Simulation summary

InGaZnO4 in a low-density amorphous state at 5.53 g/cm³, In atom (bonded to 5 O at 2.04 to 2.23 Å), melt-quench model no. 8, without defects / LAK on r2SCAN geometries (remark: such values missed their lab check, which had only other elements; a learned potential made the glass; the sign means little, as η is near 1) / ¹¹⁵In NQCC (C_Q) 244 MHz
NiSi (nickel monosilicide) (space group Pnma, no. 62), N bound to the Ni vacancy, N neighboring 3 Si and 1 Ni, vacancy creation included, reference states: N2(g) for added N, elemental nickel for removed Ni / PBEsol on rescaled r2SCAN geometries (remark: not checked against measurements) / heat of solution without zero-point correction 2.01 eV / solution energy with zero-point vibrational energy (ZPVE) evaluated at the r2SCAN level 2.04 eV
a free-standing (-111) film of 5 cation layers cut from monoclinic (P21/c) HfO2, with 1 HCl taken up on each face per 44 Å² cell / r2SCAN+rVV10 (remark: not checked against measurements) / average bond length in cation layer 1 from the surface (averaged over both surfaces) 2.139 Å / average bond length in cation layer 2 from the surface (averaged over both surfaces) 2.126 Å / average bond length in cation layer 3 from the surface (averaged over both surfaces) 2.125 Å
zinc-blende boron phosphide, Fe_{i} defect / DD-RSH-CAM (remark: a lower state may be missing; less sure for a partly filled d or f shell; a charge may not be stable; this method missed its lab check) / (+/2+) CTL above the VBM 0.02 eV / (+/2+) CTL below the CBM 1.93 eV
TiSi2 (titanium disilicide) (space group Fddd, no. 70), Mo_{Ti} defect, cell axes in order of increasing length a, b, c / PBEsol + defect scattering theory (remark: not checked against measurements) / orientationally averaged specific residual resistivity (dilute limit) 6.88 μΩ cm per at.%
CsCl-type ruthenium aluminide / PBEsol + Boltzmann transport (remark: the same calculation in r2SCAN missed its lab check) / phonon contribution to the electrical resistivity at 295 K 6.45 μΩ·cm / phonon contribution to the electrical resistivity at 373 K 8.38 μΩ·cm / phonon contribution to the electrical resistivity at 673 K 15.5 μΩ·cm
amorphous oxide with a metal composition of In:Ga:Zn = 1:3:2, O atom (bonded to 3 Ga; 3.70 Å from the defect) at interstitial H (charge -1; as a hydroxyl; nearest metals Ga at 2.5 Å, Zn at 2.5 Å, Ga at 2.6 Å, In at 3.0 Å and Zn at 3.4 Å) / r2SCAN (remark: such values missed their lab check; a learned potential made the glass; metals trap two of the electrons, and in HSE06 such forms are almost never as stable as charge +1) / ¹⁷O NMR quadrupolar coupling parameter C_Q 6.17 MHz / quadrupolar asymmetry parameter η_Q 0.19
amorphous oxide with a metal composition of In:Ga:Zn = 3:1:1, O atom (bonded to 3 In; 3.39 Å from the defect) at an O vacancy (charge +2; the missing O was bonded to 3 In; nearest metals In at 2.1 Å, In at 2.2 Å, In at 2.3 Å, In at 3.2 Å and In at 3.3 Å) / r2SCAN (remark: such values missed their lab check; a learned potential made the glass) / ¹⁷O NMR quadrupolar coupling parameter C_Q 5.79 MHz / quadrupolar asymmetry parameter η_Q 0.36